Computed values

Calculations on the (101) surface of OsSiAsP (space group Pnma) with r2SCAN yield a surface energy γ of 1.5 J/m^2.
Calculations on the (101) surface of HfThO₄ (space group I4₁/a) with r2SCAN+rVV10 yield a surface energy γ of 1.5 J/m^2.
Calculations on the (101̄1) surface of Ru₂BiO₆ (space group P3̄1m) with r2SCAN yield a surface energy γ of 0.8 J/m^2.
Calculations on the (111) surface of Mo₃ScB₈ (space group Fmmm) with r2SCAN yield a surface energy γ of 1.7 J/m^2.
Calculations on the (101) surface of Li12Al13O26 (space group P1) with r2SCAN (remark: may be polar) yield a surface energy γ of 1.4 J/m^2.
Calculations on the (101̄2) surface of SnTi₃C₂ MAX phase (space group P6₃/mmc) with r2SCAN yield a surface energy γ of 2.0 J/m^2.
Calculations on the (121) surface of SnZrZn₁₂Ba₁₂S₂₈ (space group I4/m) with r2SCAN yield a surface energy γ of 0.6 J/m^2.
With r2SCAN+rVV10, we obtain for the (010) surface of NbAcO₄ (space group P2₁/c) a surface energy γ of 0.7 J/m^2.